| crystal | symmetry | case | functional | remark | result |
|---|---|---|---|---|---|
| Sn2InLa6 (10-10) surface | #189 | film thickness 22.6 Å | r2SCAN | - | surface energy 0.9 J/m2 |
| SnGe6Si9 | Pm | - | HSE06 | - | computed widest gap near the Fermi level 0.575 eV; computed gap between filled and empty levels 0.575 eV |
| ordered Hf0.25Zr0.75Se1.5Te0.5 | #156 | Se_i^0, periodic cell with 36 atoms | r2SCAN+D3(BJ) | - | largest shift of a host atom 0.575 Å |
| GaMo4GeC2 | #187 | - | r2SCAN+SOC | - | density of states within about 0.2 eV of the Fermi level 0.517 states/eV per atom |
| In2Ni4Ir2C | #123 | - | PBEsol | doubtful: the average over energy may be far from the value at the Fermi level itself, and can even change the other way | density of states within about 0.4 eV of the Fermi level 0.533 states/eV per atom |
| MoTiV2O8 (1 0 0) surface | #35 | film thickness 9.7 Å | r2SCAN | doubtful | spin polarisation near the Fermi level 47.75 % |
| Ga6Zr10C | #162 | v_Zr^0 (site 1 of 3), periodic cell with 34 atoms | r2SCAN | - | mean outward shift of the defect site's first shell of neighbours -0.064 Å; largest shift of a host atom 0.236 Å |
| Zn2Cd3MgSe6 | #156 | Zn_Cd^0 (site 1 of 3), periodic cell with 48 atoms | HSE06 | - | computed widest gap near the Fermi level 1.791 eV; computed gap between filled and empty levels 1.791 eV |
| orthorhombic magnesium tin nitride | - | vanadium substituting for Sn, on 1 of 8 sublattice sites | r2SCAN | - | lattice constant a 5.885 Å; lattice constant b 6.844 Å; lattice constant c 5.438 Å; mean distance from the doped site to its 4 nearest neighbours 1.892 Å; change in volume per atom -1.686 % |
| Ga6Ag5Mg | #12 | Mg_Ag^0 (next to 6 Ag and 6 Ga), 36 atoms per supercell, pure elements as reference | LDA | doubtful: it includes the strain energy of another functional's geometry | defect formation energy -0.3 eV |
| Ge6SnSe8 | #148 | atomically thin sheet, 2-layer stack | r2SCAN+rVV10 | - | ionization energy 5.6 eV |
| Ga2Co3Fe (1 0 1) surface | #123 | film thickness 8.1 Å | HSE06 | - | computed band gap 0.0 eV |